First-principles data

DFT-r2SCAN gives the recoil ejection of OH from the surface of initially bare amorphous HfO2, then modified (added HBr: 0.8 per nm²) (kick along the outward normal to the group OH as a whole, which has 2 O-Hf bonds to the surface and whose O lies 1.17 Å below the highest atom, 1.19 nm² cell at 0 K) (remark: not checked against measurements; a learned potential made the glass) an energy cost of removing a neutral OH group with both fragment and surface held rigid of 6.54 eV.